First-principles data

1. C5H3At2N [Fmm2, No. 42]: rVV10 (remark: without LO-TO splitting) highest Γ-point phonon frequency 3121 1/cm
2. Cu2 F4 O2 Ru1 [C2/m, No. 12], in the RuAg2O2F4 lattice: r2SCAN strong-absorption onset (α = 10 μm⁻¹) 0.802 eV, 589 nm reflectivity 86.61 %, n(589 nm) 0.203, optical extinction coefficient at a wavelength of 589 nm 2.147, n(193 nm) 1.709, optical extinction coefficient at a wavelength of 193 nm 0.437
3. Fe3Co2Ni5 [P3m1]: r2SCAN (remark: doubtful: it includes the strain energy of another functional's geometry) formation enthalpy 0.03 eV/atom
4. Cl2 H1 Y1 [P6_3/mmc, No. 194]: HSE06+D3(BJ) theoretical lowest direct band-gap energy E_dir 5.335 eV, hole effective mass (harmonic mean over directions) 1.446 m0
5. In4 N2 P1 Sb1 [R3m, No. 160]: rev-vdW-DF2 average volume per atom 21.9 Å3/atom
6. ordered Al0.5Ga0.5TaO4 [Cm, No. 8]: MACE-MPA-0 (machine-learned potential) average volume per atom 12.5 Å3/atom
7. Co5 Pd2 Pt1 [Cmmm, No. 65]: PET-OMat-S (machine-learned potential) shear modulus (VRH average) 83.52 GPa, E_VRH 213.3 GPa, Poisson's ratio (Voigt–Reuss–Hill average) 0.277, longitudinal sound velocity vl (polycrystalline) 4.866 km/s, polycrystalline transverse sound velocity 2.703 km/s, Debye characteristic temperature from elastic data 383.6 K
8. Fe1 Ga1 Hf1 Pd1 [I-4m2, No. 119], +2.4% [001]/[110] shear strain: r2SCAN electronic density of states near the Fermi level (within about 0.4 eV) 0.586 states/eV per atom, highest spin magnetic moment among all atomic sites 2.045 μB, strain energy 2.073 meV atom⁻¹, shear stress 1.846 GPa
9. MnGaSbS [R3m]: LDA (remark: not the ground state; doubtful: it includes the strain energy of another functional's geometry) formation enthalpy -0.01 eV/atom
10. Ag1 Au3 Cr2 Pd2 [Fmmm, No. 69]: r2SCAN compression modulus 141 GPa
11. Ag1 Co4 Ni3 [P3m1, No. 156]: BEEF-vdW electronic density of states near the Fermi level (within about 0.2 eV) 1.130 states/eV per atom, DOS spin polarization near EF -71.86 %, highest spin magnetic moment among all atomic sites 1.741 μB
12. SrGe3Te4 [Pm]: PBEsol polycrystalline transverse sound velocity 1.815 km/s, Debye characteristic temperature from elastic data 196.8 K
13. CoAu7 [I4/mmm]: EAM (force field) (remark: doubtful) average volume per atom 16.2 Å3/atom
14. Ga3 Zn1 [P4/mmm, No. 123]: r2SCAN theoretical VBM–CBM gap 0.00 eV
15. In3Al2P3Sb2 [Imm2], +1% uniaxial strain along [100], other dimensions held: r2SCAN hole effective mass (harmonic mean over directions) 0.194 m0, strain energy 0.947 meV atom⁻¹, uniaxial stress (tension positive) 1.128 GPa
16. TiO2-B, +6.75% [001]/[010] shear strain: r2SCAN (remark: doubtful) hole effective mass (harmonic mean over directions) 3.732 m0 [experiment: unstrained TiO2 (anatase, I41/amd): hole mass 0.8 m_e (298 K)]